initially bare rutile TiO2(110), after replacing 2.6 O per nm² by S, 1.15 nm² surface cell by r²SCAN+rVV10 (remark: from a provisional projection; sensitive to the slab's thickness) → mean S-Ti ICOHP for added sulfur bonded to 3 Ti -3.09 eV, average covalent bond order ICOBI between S and Ti for newly added S bonded to 3 Ti 0.66